Compound	Space group	Case	Method	Resistivity ρ at 300 K [uOhm cm]
infinite-layer CuCaO2	-	(110) in-plane biaxial strain of -1.6%	PBEsol	5.8
tetragonal Ir2BaP2	#139	-	r2SCAN	38.5